Relaxed structures from a DFT study of one added water molecule (whole or as two hydroxyls) in amorphous In-Ga oxide (In:Ga = 2:1)

They can include metastable forms and reference structures, such as a clean host or a free molecule. Learned potentials proposed many of the starting structures, and made any amorphous part.

A periodic cell (Ga24In48O108), relaxed in r2SCAN:
180
Lattice="13.109 0 0 0 13.109 0 0 0 13.109" pbc="T T T"
In 10.411 1.152 0.032
O 6.189 0.898 0.136
In 7.807 6.37 0.07
O 5.767 6.795 0.081
O 8.48 8.377 0.086
O 1.525 9.673 0.279
In 3.62 10.225 0.267
In 0.196 11.277 0.441
O 1.147 4.798 0.503
O 8.853 12.719 0.5
In 4.169 0.856 0.711
O 4.203 3.053 0.733
O 7.097 4.286 0.745
O 8.739 2.2 0.752
Ga 10.299 9.086 0.894
O 3.243 12.125 1.005
O 10.857 4.531 1.109
O 11.368 7.504 1.085
O 1.025 1.946 1.152
In 7.031 9.757 1.197
In 0.566 7.333 1.431
In 12.824 3.693 1.487
O 11.79 10.182 1.629
Ga 5.657 3.722 1.75
In 2.803 4.599 1.684
In 8.959 3.919 1.845
O 4.795 9.45 1.757
O 9.076 10.219 1.833
In 7.406 0.509 1.853
In 4.821 7.314 1.928
In 10.313 11.916 1.934
O 8.915 6.038 2.005
O 2.625 6.819 1.963
O 6.349 11.708 1.966
O 11.097 0.727 2.21
Ga 10.859 6.167 2.318
O 0.731 12.14 2.31
O 4.674 5.11 2.471
O 12.782 5.695 2.522
O 6.778 8.002 2.453
In 0.015 0.994 2.694
Ga 2.555 12.425 2.703
O 3.605 0.881 2.84
O 6.267 2.316 2.821
O 0.715 8.553 3.093
O 12.182 2.887 3.358
O 1.928 3.73 3.351
Ga 7.932 6.961 3.41
O 9.558 8.186 3.377
O 8.676 0.157 3.477
In 5.371 10.823 3.611
O 9.138 3.231 3.737
O 6.866 5.358 3.69
In 12.532 10.061 3.656
Ga 9.212 9.981 3.827
O 3.236 11.08 3.752
In 2.208 7.373 3.968
O 10.709 11.135 3.967
In 10.275 1.566 4.094
O 10.803 5.902 4.188
O 4.278 7.155 4.227
O 7.521 10.612 4.281
O 1.196 0.817 4.414
In 4.884 1.413 4.439
Ga 5.127 5.493 4.445
In 7.247 3.481 4.52
In 12.575 4.718 4.455
Ga 1.975 2.504 4.68
O 5.508 12.541 4.927
O 4.962 3.705 4.988
O 0.599 11.236 4.98
O 1.018 6.215 5.258
O 7.805 7.306 5.274
In 10.223 7.58 5.301
Ga 2.328 10.662 5.285
In 7.659 12.765 5.288
O 11.755 0.902 5.5
O 12.021 8.838 5.504
O 6.709 1.719 5.572
O 2.365 8.82 5.569
O 5.188 9.741 5.592
O 0.867 3.533 5.825
O 9.403 9.52 5.77
Ga 0.192 12.897 5.752
O 3.317 1.876 5.865
O 9.201 1.106 6.029
O 11.377 3.914 6.12
In 7.326 9.402 6.07
O 7.966 4.478 6.302
O 5.324 5.958 6.319
In 4.445 7.951 6.449
In 0.599 8.09 6.56
Ga 7.138 6.22 6.741
In 11.03 10.374 6.765
O 2.898 11.614 6.755
Ga 1.179 5.078 6.862
O 7.141 11.411 6.949
Ga 10.568 0.22 6.976
In 4.233 3.508 7.033
In 5.05 11.552 6.964
In 12.518 2.483 7.057
O 12.211 12.067 7.122
In 9.906 4.758 7.188
O 9.67 6.845 7.151
O 0.839 0.84 7.254
In 7.74 2.426 7.259
O 2.894 5.072 7.508
O 6.541 8.033 7.463
O 0.092 6.394 7.623
O 9.712 11.835 7.586
In 2.872 0.548 7.741
O 0.636 9.712 7.838
O 4.909 0.333 7.966
O 3.105 7.847 8.067
O 5.942 3.25 8.247
O 11.244 1.311 8.344
O 10.818 9.208 8.442
O 0.354 3.881 8.456
O 7.94 0.8 8.553
O 9.017 3.424 8.621
O 4.54 10.285 8.617
O 3.074 2.465 8.68
O 7.209 5.853 8.691
In 2.506 10.145 8.691
Ga 10.319 7.481 8.815
In 8.078 11.7 8.856
Ga 3.087 6.253 8.968
In 12.996 12.952 9.03
O 10.664 5.522 9.074
Ga 7.043 7.794 9.254
O 2.086 12.316 9.37
Ga 1.508 2.879 9.502
In 12.746 5.642 9.516
O 7.471 9.719 9.527
In 6.021 1.127 9.577
Ga 6.042 4.572 9.632
In 12.569 9.497 9.59
In 9.565 1.757 9.814
O 4.517 5.605 9.975
O 8.839 7.527 10.006
O 0.497 1.487 10.139
O 1.65 6.111 10.148
O 11.906 7.566 10.067
O 12.11 11.435 10.13
In 8.941 5.168 10.211
O 6.367 12.22 10.192
O 1.389 9.485 10.399
In 5.507 10.21 10.488
O 5.766 7.995 10.584
O 5.539 2.85 10.814
O 9.118 11.44 10.867
O 10.712 0.668 11.106
O 7.806 1.276 11.051
O 1.746 3.525 11.247
O 7.135 4.848 11.179
Ga 2.606 12.515 11.19
O 9.604 3.368 11.322
In 8.668 9.37 11.303
Ga 10.833 11.945 11.325
O 3.822 11.145 11.495
O 12.331 5.178 11.559
In 3.785 3.341 11.735
Ga 4.671 6.824 11.679
O 3.175 1.124 11.892
Ga 1.527 5.41 11.911
Ga 1.776 8.567 11.879
In 7.422 12.5 12.043
In 11.428 7.171 12.052
O 10.73 9.263 12.132
O 1.007 12.579 12.123
In 0.747 1.601 12.225
In 7.369 2.885 12.225
O 9.698 5.883 12.151
O 3.557 8.287 12.162
Ga 10.938 4.184 12.303
O 6.81 10.435 12.304
O 3.433 5.404 12.373
O 0.645 7.214 12.452
O 11.953 2.603 12.829
O 11.439 12.205 13.074

A periodic cell (Ga24H2In48O109), relaxed in r2SCAN:
183
Lattice="13.109 0 0 0 13.109 0 0 0 13.109" pbc="T T T"
In 7.76 6.346 0.046
O 11.418 12.239 0.005
O 6.15 0.9 0.079
In 10.432 1.17 0.095
O 5.713 6.789 0.092
O 8.422 8.365 0.066
O 1.456 9.675 0.282
In 3.515 10.291 0.371
O 1.178 4.679 0.467
In 0.204 11.357 0.502
O 8.816 12.724 0.486
In 4.133 0.825 0.743
O 8.702 2.196 0.688
O 7.077 4.27 0.745
O 4.194 3.043 0.762
Ga 10.283 9.109 0.856
O 11.33 7.53 1.038
O 10.85 4.537 1.091
O 3.025 12.187 1.098
O 0.928 1.831 1.22
In 6.975 9.75 1.195
In 0.554 7.447 1.419
In 12.819 3.678 1.453
O 11.771 10.178 1.581
In 2.815 4.623 1.682
In 7.359 0.532 1.813
Ga 5.663 3.7 1.779
In 8.964 3.883 1.84
O 4.742 9.45 1.783
O 9.037 10.203 1.806
In 4.8 7.297 1.946
O 6.276 11.726 1.942
O 8.889 6.006 1.952
O 2.623 6.82 1.953
In 10.26 11.921 1.956
O 10.996 0.749 2.278
Ga 10.842 6.175 2.263
O 12.797 5.77 2.44
O 6.75 7.975 2.43
O 0.585 12.122 2.43
O 4.693 5.092 2.507
O 6.324 2.302 2.83
O 3.768 0.867 2.874
In 12.989 1.024 2.88
Ga 2.445 12.582 2.875
O 0.79 8.593 3.101
O 12.292 2.995 3.338
O 8.586 0.095 3.423
O 2.091 3.774 3.409
Ga 7.904 6.911 3.38
O 9.499 8.106 3.363
In 12.591 10.114 3.579
In 5.279 10.835 3.575
O 9.213 3.102 3.682
O 6.91 5.275 3.677
Ga 9.145 9.887 3.756
O 3.191 11.118 3.756
O 10.682 10.993 3.922
In 2.197 7.293 3.976
O 10.781 5.878 4.122
O 7.426 10.505 4.201
O 1.464 0.707 4.307
In 10.124 1.328 4.314
O 4.272 7.076 4.267
In 12.621 4.784 4.384
In 5.008 1.397 4.503
In 7.375 3.42 4.531
Ga 5.18 5.419 4.459
Ga 2.085 2.48 4.665
O 0.661 11.183 5.003
O 5.499 12.482 4.991
O 5.121 3.611 5.051
O 12.05 0.922 5.185
O 0.954 6.183 5.246
O 7.642 7.288 5.229
In 7.64 12.518 5.198
In 10.244 7.554 5.281
Ga 2.391 10.585 5.307
O 11.964 8.881 5.373
O 6.969 1.576 5.58
O 2.347 8.742 5.585
O 5.097 9.719 5.617
O 9.278 9.454 5.714
Ga 0.292 12.861 5.707
O 0.959 3.411 5.831
O 9.676 12.589 5.811
O 3.404 1.854 5.897
In 7.214 9.3 6.003
O 9.719 2.182 6.337
O 11.744 4.297 6.294
O 7.933 4.484 6.325
O 5.303 5.866 6.355
In 4.397 7.864 6.443
In 0.465 8.112 6.466
In 10.749 10.644 6.452
Ga 7.142 6.207 6.758
O 2.926 11.575 6.779
In 12.416 2.402 6.851
Ga 1.055 4.994 6.882
O 7.185 11.297 7.002
In 5.072 11.513 7.012
In 4.204 3.559 7.051
In 9.926 4.603 7.115
O 9.544 6.744 7.055
O 12.451 11.757 7.144
O 0.831 0.776 7.221
Ga 9.93 0.507 7.295
In 7.681 2.523 7.334
H 13.098 10.964 7.27
O 2.823 5.083 7.501
O 6.482 8 7.476
In 2.878 0.537 7.714
O 0.224 6.487 7.68
O 0.705 9.752 7.764
O 4.943 0.337 7.977
O 10.963 9.119 8.06
O 3.182 7.888 8.153
O 9.95 11.733 8.22
O 11.331 1.202 8.329
O 5.9 3.205 8.327
O 8.339 0.72 8.351
O 0.316 3.867 8.437
O 3.067 2.437 8.688
O 8.95 3.49 8.737
O 7.152 5.846 8.72
Ga 10.285 7.495 8.656
In 2.54 10.09 8.713
O 4.552 10.346 8.718
H 10.616 11.553 8.924
In 7.948 11.671 8.949
O 10.649 5.549 8.99
Ga 3.014 6.256 8.966
In 12.988 13 9.064
Ga 6.989 7.795 9.259
O 2.068 12.321 9.368
Ga 1.48 2.888 9.477
In 12.704 5.659 9.476
In 12.518 9.495 9.451
O 7.384 9.723 9.589
In 5.805 1.203 9.666
Ga 5.999 4.612 9.691
In 9.594 1.848 9.901
O 8.835 7.58 9.897
O 4.451 5.607 9.99
O 11.825 7.618 10.015
O 11.924 11.432 10.022
O 0.492 1.504 10.171
In 8.929 5.231 10.17
O 1.598 6.147 10.164
O 6.3 12.289 10.205
O 1.303 9.511 10.366
O 5.758 7.976 10.63
In 5.434 10.18 10.603
O 7.686 1.36 10.863
O 5.468 2.932 10.878
O 9.048 11.441 10.942
O 10.646 0.651 11.15
O 1.725 3.544 11.218
O 7.137 4.898 11.206
Ga 2.556 12.526 11.192
In 8.609 9.353 11.315
O 9.574 3.409 11.369
Ga 10.777 11.922 11.402
O 12.327 5.213 11.538
O 3.781 11.192 11.593
Ga 4.607 6.845 11.697
In 3.72 3.393 11.803
O 3.135 1.125 11.917
Ga 1.459 5.422 11.907
Ga 1.736 8.602 11.85
In 11.411 7.22 12.005
In 7.387 12.537 12.037
O 9.696 5.93 12.104
O 3.525 8.36 12.115
O 10.674 9.319 12.1
O 0.922 12.567 12.067
In 7.36 2.917 12.198
In 0.75 1.611 12.262
Ga 10.929 4.235 12.299
O 6.748 10.466 12.324
O 3.377 5.452 12.402
O 0.626 7.232 12.455
O 11.943 2.626 12.795

A periodic cell (Ga24H2In48O109), relaxed in HSE06:
183
Lattice="13.109 0 0 0 13.109 0 0 0 13.109" pbc="T T T"
O 6.164 0.868 0.112
In 10.429 1.167 0.108
In 7.763 6.368 0.08
O 5.719 6.78 0.086
O 8.4 8.381 0.067
O 1.482 9.724 0.249
In 3.534 10.289 0.359
O 1.192 4.741 0.484
In 0.212 11.363 0.504
O 8.828 12.732 0.51
In 4.155 0.823 0.748
O 8.712 2.21 0.665
O 7.081 4.266 0.736
O 4.198 3.037 0.769
Ga 10.295 9.109 0.859
O 11.32 7.521 1.038
O 10.832 4.541 1.079
O 3.101 12.178 1.104
O 0.927 1.893 1.188
In 6.979 9.752 1.2
In 12.812 3.708 1.425
In 0.568 7.352 1.409
O 11.786 10.19 1.586
In 2.819 4.591 1.71
In 7.368 0.516 1.831
Ga 5.671 3.699 1.777
In 8.958 3.878 1.833
O 4.749 9.441 1.77
O 9.052 10.201 1.804
In 4.796 7.292 1.934
In 10.294 11.905 1.948
O 8.876 5.998 1.967
O 2.63 6.794 1.968
O 6.309 11.701 1.979
O 11.009 0.732 2.283
Ga 10.826 6.173 2.263
O 12.773 5.744 2.444
O 6.744 7.961 2.421
O 0.633 12.192 2.376
O 4.702 5.091 2.496
In 13.011 1.053 2.835
O 6.325 2.308 2.837
O 3.771 0.869 2.88
Ga 2.467 12.579 2.857
O 0.769 8.551 3.057
O 12.32 3.008 3.31
O 2.138 3.76 3.437
Ga 7.891 6.913 3.394
O 9.485 8.109 3.373
O 8.574 0.122 3.455
In 12.564 10.041 3.597
In 5.285 10.841 3.591
O 9.195 3.098 3.666
O 6.901 5.276 3.7
Ga 9.144 9.893 3.76
O 3.204 11.129 3.767
O 10.686 10.978 3.907
In 2.18 7.288 3.975
O 10.784 5.894 4.12
O 7.433 10.506 4.225
O 1.431 0.724 4.303
In 10.12 1.335 4.307
O 4.245 7.065 4.266
In 12.591 4.776 4.395
In 5.005 1.402 4.506
In 7.374 3.423 4.539
Ga 5.167 5.416 4.464
Ga 2.072 2.471 4.683
O 0.644 11.191 4.953
O 5.507 12.488 5
O 5.104 3.62 5.074
O 12.019 0.938 5.207
O 0.944 6.168 5.239
O 7.662 7.296 5.242
In 7.636 12.523 5.213
In 10.238 7.558 5.277
Ga 2.368 10.595 5.297
O 11.972 8.848 5.378
O 6.943 1.594 5.59
O 2.317 8.75 5.559
O 5.11 9.715 5.622
O 9.286 9.455 5.72
Ga 0.264 12.865 5.675
O 0.943 3.409 5.84
O 9.659 12.547 5.838
O 3.4 1.838 5.897
In 7.225 9.309 6.014
O 9.671 2.146 6.313
O 11.702 4.256 6.283
O 7.944 4.492 6.327
O 5.313 5.905 6.34
In 4.406 7.869 6.423
In 0.471 8.101 6.477
In 10.724 10.644 6.489
Ga 7.137 6.214 6.755
O 2.926 11.563 6.774
In 12.415 2.394 6.854
Ga 1.067 4.987 6.883
O 7.17 11.302 7.019
In 5.064 11.511 7.02
In 4.188 3.518 7.059
In 9.923 4.629 7.136
O 9.591 6.754 7.057
O 12.441 11.74 7.118
O 0.823 0.751 7.208
H 13.085 10.961 7.248
Ga 9.921 0.509 7.286
In 7.688 2.531 7.329
O 2.834 5.062 7.495
O 6.5 8.017 7.479
In 2.862 0.52 7.723
O 0.228 6.473 7.676
O 0.708 9.744 7.762
O 4.917 0.321 8.012
O 3.179 7.878 8.114
O 10.972 9.131 8.076
O 9.943 11.737 8.249
O 11.328 1.199 8.314
O 5.897 3.208 8.317
O 8.341 0.73 8.361
O 0.31 3.874 8.445
O 3.034 2.424 8.672
O 8.963 3.491 8.724
O 7.164 5.859 8.713
Ga 10.292 7.507 8.666
In 2.538 10.081 8.709
O 4.538 10.356 8.73
Ga 3.023 6.253 8.946
H 10.609 11.559 8.944
O 10.645 5.564 9.009
In 7.947 11.677 8.957
In 12.99 13.006 9.046
Ga 6.994 7.808 9.259
O 2.056 12.323 9.375
Ga 1.467 2.892 9.486
In 12.705 5.668 9.484
In 12.527 9.505 9.451
O 7.393 9.74 9.607
In 5.809 1.195 9.675
Ga 5.997 4.616 9.667
In 9.576 1.855 9.9
O 8.837 7.599 9.894
O 4.475 5.644 9.959
O 11.834 7.631 10.02
O 11.934 11.446 10.019
O 1.608 6.113 10.147
O 0.484 1.5 10.17
In 8.921 5.244 10.17
O 6.322 12.298 10.217
O 1.309 9.489 10.349
O 5.766 8 10.629
In 5.447 10.2 10.6
O 7.678 1.366 10.874
O 5.451 2.911 10.868
O 9.057 11.441 10.962
O 10.619 0.671 11.16
O 1.729 3.529 11.235
O 7.131 4.866 11.169
Ga 2.56 12.525 11.197
O 9.567 3.427 11.346
In 8.607 9.361 11.326
Ga 10.782 11.95 11.39
O 12.289 5.232 11.539
O 3.783 11.184 11.583
Ga 4.623 6.85 11.684
In 3.723 3.358 11.816
O 3.157 1.113 11.925
Ga 1.517 5.43 11.904
Ga 1.74 8.618 11.857
In 11.387 7.212 12
O 9.656 5.944 12.107
O 3.521 8.342 12.117
O 10.662 9.288 12.109
In 7.403 12.54 12.052
O 0.94 12.586 12.089
In 7.376 2.935 12.181
In 0.738 1.613 12.253
Ga 10.912 4.232 12.292
O 6.747 10.486 12.336
O 3.41 5.428 12.365
O 0.645 7.236 12.451
O 11.926 2.628 12.795
O 11.428 12.238 13.102

A periodic cell (Ga24In48O108), relaxed in HSE06:
180
Lattice="13.109 0 0 0 13.109 0 0 0 13.109" pbc="T T T"
In 10.408 1.144 0.036
In 7.811 6.401 0.134
O 5.772 6.776 0.074
O 8.468 8.394 0.086
O 6.198 0.859 0.164
O 1.541 9.701 0.259
In 3.629 10.217 0.263
In 0.212 11.289 0.447
O 1.179 4.779 0.496
O 8.865 12.72 0.52
In 4.185 0.844 0.713
O 8.749 2.207 0.725
O 4.207 3.04 0.739
O 7.104 4.277 0.735
Ga 10.306 9.084 0.89
O 3.287 12.112 1.012
O 0.992 1.958 1.137
O 10.843 4.528 1.096
O 11.357 7.495 1.083
In 7.03 9.756 1.201
In 0.569 7.289 1.432
In 12.816 3.7 1.459
O 11.807 10.187 1.624
Ga 5.663 3.719 1.742
In 2.805 4.577 1.713
O 4.803 9.43 1.738
In 8.96 3.902 1.839
O 9.088 10.214 1.828
In 7.408 0.483 1.859
In 4.815 7.304 1.915
In 10.345 11.893 1.909
O 8.913 6.018 2.029
O 2.619 6.796 1.976
O 6.365 11.68 1.996
O 11.093 0.706 2.23
Ga 10.856 6.157 2.31
O 0.758 12.182 2.284
O 6.784 7.967 2.417
O 4.681 5.106 2.458
O 12.777 5.67 2.5
In 0.011 1.012 2.687
Ga 2.574 12.421 2.691
O 3.621 0.871 2.838
O 6.266 2.329 2.832
O 0.697 8.53 3.076
O 12.186 2.902 3.33
O 1.954 3.715 3.365
Ga 7.926 6.962 3.426
O 9.538 8.19 3.391
O 8.637 0.168 3.498
In 5.373 10.839 3.633
O 9.127 3.206 3.724
O 6.858 5.361 3.711
In 12.527 10.037 3.663
Ga 9.206 9.988 3.823
O 3.246 11.088 3.76
O 10.712 11.121 3.938
In 2.193 7.371 3.971
In 10.244 1.533 4.095
O 10.828 5.928 4.177
O 4.256 7.148 4.215
O 7.517 10.604 4.293
O 1.162 0.835 4.414
In 4.886 1.429 4.435
In 12.559 4.708 4.448
Ga 5.118 5.498 4.448
In 7.249 3.492 4.524
Ga 1.962 2.499 4.695
O 5.511 12.56 4.936
O 4.947 3.721 5.008
O 0.597 11.246 4.954
O 0.997 6.214 5.252
O 7.819 7.314 5.285
In 10.226 7.592 5.295
Ga 2.321 10.668 5.284
In 7.636 12.783 5.302
O 11.73 0.918 5.504
O 12.019 8.849 5.509
O 6.703 1.747 5.581
O 2.34 8.824 5.555
O 5.191 9.749 5.603
Ga 0.166 12.902 5.736
O 0.857 3.535 5.831
O 9.405 9.533 5.773
O 3.317 1.865 5.854
O 9.181 1.077 6.038
O 11.389 3.942 6.142
In 7.333 9.418 6.076
O 7.97 4.484 6.304
O 5.331 6.003 6.303
In 4.452 7.961 6.439
In 0.589 8.098 6.56
Ga 7.136 6.232 6.735
In 11.008 10.378 6.782
O 2.908 11.611 6.75
Ga 1.173 5.083 6.856
Ga 10.556 0.219 6.988
In 4.204 3.484 7.034
O 7.136 11.425 6.955
In 5.048 11.555 6.983
In 12.508 2.487 7.059
O 9.73 6.844 7.139
O 12.19 12.065 7.099
O 0.825 0.827 7.248
In 9.903 4.763 7.198
In 7.719 2.442 7.271
O 2.89 5.064 7.5
O 6.556 8.06 7.462
O 0.133 6.41 7.646
O 9.718 11.84 7.639
In 2.858 0.531 7.743
O 0.659 9.704 7.847
O 4.889 0.324 7.996
O 3.131 7.848 8.055
O 5.918 3.278 8.233
O 11.244 1.313 8.341
O 10.859 9.196 8.434
O 0.337 3.881 8.466
O 7.917 0.823 8.566
O 3.037 2.451 8.649
O 9.021 3.42 8.604
O 4.534 10.307 8.64
O 7.22 5.878 8.674
In 2.513 10.137 8.705
Ga 10.332 7.483 8.815
In 8.07 11.711 8.867
Ga 3.085 6.254 8.951
In 12.997 12.953 9.016
O 10.657 5.53 9.087
Ga 7.049 7.816 9.248
O 2.082 12.312 9.375
Ga 1.493 2.875 9.502
In 12.746 5.648 9.526
O 7.478 9.738 9.54
In 6.013 1.114 9.594
Ga 6.039 4.595 9.595
In 12.587 9.496 9.589
In 9.552 1.77 9.814
O 4.536 5.647 9.945
O 8.846 7.548 9.992
O 0.495 1.475 10.141
O 1.656 6.086 10.144
O 11.912 7.572 10.079
O 12.118 11.439 10.118
In 8.935 5.196 10.22
O 6.384 12.224 10.205
O 1.394 9.463 10.397
In 5.52 10.224 10.496
O 5.786 8.017 10.59
O 5.52 2.81 10.813
O 9.128 11.436 10.882
O 10.683 0.676 11.109
O 7.809 1.274 11.067
O 7.127 4.8 11.121
O 1.76 3.508 11.244
Ga 2.609 12.508 11.195
O 9.596 3.389 11.298
In 8.665 9.377 11.31
Ga 10.841 11.959 11.309
O 3.826 11.138 11.498
O 12.29 5.192 11.561
In 3.79 3.307 11.749
Ga 4.689 6.828 11.664
O 3.185 1.107 11.908
Ga 1.584 5.406 11.912
Ga 1.78 8.565 11.89
In 11.405 7.159 12.05
O 10.718 9.237 12.136
In 7.444 12.502 12.051
O 1.017 12.586 12.134
In 0.741 1.597 12.22
In 7.384 2.901 12.201
O 9.654 5.899 12.162
O 3.557 8.272 12.162
Ga 10.922 4.176 12.296
O 3.468 5.38 12.338
O 6.819 10.452 12.315
O 0.667 7.201 12.466
O 11.936 2.597 12.82
O 11.452 12.206 13.06

A periodic cell (Ga24H2In48O109), relaxed in r2SCAN:
183
Lattice="13.109 0 0 0 13.109 0 0 0 13.109" pbc="T T T"
O 6.176 0.89 0.144
In 10.392 1.15 0.06
In 7.805 6.368 0.055
O 5.771 6.821 0.096
O 8.475 8.385 0.096
O 1.541 9.702 0.289
In 3.636 10.252 0.282
O 1.173 4.772 0.497
In 0.201 11.292 0.452
O 8.852 12.689 0.499
In 4.166 0.875 0.724
O 4.209 3.067 0.736
O 8.706 2.143 0.839
O 7.097 4.287 0.754
Ga 10.295 9.094 0.905
O 3.235 12.15 1.015
O 10.854 4.539 1.071
O 11.372 7.52 1.097
O 1.042 1.968 1.18
In 7.032 9.753 1.204
In 0.571 7.351 1.436
In 12.809 3.707 1.465
O 11.794 10.186 1.642
In 2.807 4.598 1.702
Ga 5.664 3.726 1.766
In 8.975 3.915 1.827
O 4.795 9.457 1.771
In 7.412 0.507 1.855
In 4.821 7.322 1.938
O 9.076 10.219 1.85
In 10.316 11.911 1.948
O 8.914 6.037 1.999
O 2.629 6.819 1.971
O 6.353 11.705 1.971
O 11.097 0.725 2.217
Ga 10.858 6.159 2.3
O 0.731 12.164 2.313
O 4.68 5.117 2.479
O 12.789 5.697 2.503
O 6.772 8.012 2.482
In 0.011 1.012 2.707
Ga 2.551 12.449 2.72
O 6.267 2.317 2.834
O 3.607 0.902 2.854
O 0.725 8.553 3.104
O 12.186 2.902 3.349
O 1.952 3.755 3.38
Ga 7.935 6.954 3.411
O 9.553 8.179 3.38
O 8.678 0.143 3.488
In 5.378 10.827 3.616
O 9.155 3.248 3.735
O 6.871 5.353 3.699
In 12.531 10.05 3.662
Ga 9.209 9.974 3.835
O 3.245 11.096 3.752
In 2.205 7.355 3.978
O 10.71 11.124 3.985
In 10.261 1.562 4.083
O 10.814 5.898 4.172
O 4.276 7.148 4.244
O 7.523 10.613 4.293
O 1.218 0.815 4.411
In 4.902 1.416 4.448
In 12.587 4.724 4.443
Ga 5.131 5.487 4.446
In 7.266 3.477 4.522
Ga 2.003 2.501 4.679
O 5.515 12.543 4.937
O 4.971 3.699 4.989
O 0.619 11.221 4.966
O 1.003 6.211 5.27
O 7.814 7.289 5.285
In 10.227 7.565 5.295
Ga 2.347 10.653 5.281
In 7.667 12.762 5.302
O 11.77 0.884 5.459
O 12.023 8.828 5.502
O 6.724 1.722 5.586
O 2.369 8.813 5.569
O 5.184 9.743 5.594
Ga 0.204 12.873 5.731
O 0.879 3.527 5.817
O 9.398 9.498 5.772
O 3.333 1.879 5.875
O 9.216 1.118 6.026
O 11.396 3.935 6.142
In 7.324 9.399 6.074
O 7.979 4.469 6.313
O 5.319 5.941 6.329
In 4.445 7.947 6.442
In 0.601 8.095 6.564
Ga 7.133 6.211 6.742
In 11.023 10.362 6.75
O 2.904 11.606 6.758
Ga 1.163 5.069 6.879
Ga 10.574 0.2 6.951
In 12.536 2.446 6.983
In 4.249 3.529 7.031
O 7.142 11.409 6.958
In 5.057 11.551 6.973
O 12.216 12.045 7.092
O 0.856 0.818 7.236
In 9.909 4.766 7.204
O 9.706 6.845 7.159
In 7.755 2.431 7.276
O 2.886 5.073 7.513
O 6.527 8.034 7.457
O 0.105 6.412 7.646
O 9.702 11.825 7.55
In 2.89 0.55 7.726
O 0.64 9.719 7.842
O 4.922 0.333 7.975
O 3.108 7.858 8.064
O 11.28 1.27 8.293
O 5.949 3.259 8.254
O 0.364 3.897 8.436
O 10.825 9.219 8.443
O 7.966 0.811 8.568
O 4.539 10.293 8.628
O 3.086 2.46 8.677
O 9.01 3.451 8.664
O 7.213 5.862 8.683
In 2.51 10.143 8.688
Ga 10.33 7.491 8.824
In 8.092 11.705 8.86
Ga 3.092 6.264 8.962
In 13.007 12.936 8.996
O 10.679 5.521 9.107
Ga 7.043 7.804 9.245
H 11.552 3.541 9.345
O 2.08 12.344 9.371
Ga 1.536 2.907 9.486
O 7.468 9.722 9.523
In 6.035 1.13 9.586
Ga 6.037 4.589 9.635
In 12.777 5.704 9.557
In 12.572 9.52 9.593
In 9.557 1.801 9.876
O 4.508 5.611 9.968
O 8.838 7.539 9.994
O 0.452 1.528 10.132
O 11.904 7.598 10.085
O 12.104 11.456 10.13
H 12.264 2.395 10.164
O 11.518 3.074 10.183
In 8.911 5.194 10.238
O 1.669 6.137 10.162
O 6.372 12.216 10.188
O 1.393 9.514 10.406
In 5.508 10.213 10.493
O 5.772 7.998 10.581
O 5.54 2.863 10.82
O 9.117 11.43 10.864
O 10.669 0.652 11.137
O 7.773 1.271 11.065
O 1.752 3.544 11.233
O 7.082 4.92 11.191
Ga 2.607 12.518 11.192
In 8.66 9.37 11.308
Ga 10.827 11.936 11.343
O 9.399 3.396 11.518
O 3.832 11.17 11.506
O 12.34 5.257 11.621
In 3.794 3.377 11.74
Ga 4.685 6.843 11.685
O 3.141 1.149 11.903
Ga 1.542 5.446 11.931
Ga 1.798 8.601 11.889
In 7.415 12.494 12.048
O 9.689 5.93 12.131
In 11.413 7.19 12.07
O 10.724 9.284 12.145
O 1.003 12.591 12.116
In 7.352 2.891 12.248
Ga 10.955 4.143 12.227
O 3.58 8.323 12.158
In 0.811 1.608 12.258
O 6.798 10.431 12.309
O 3.446 5.431 12.376
O 0.688 7.238 12.467
O 11.959 2.582 12.836
O 11.445 12.202 13.087
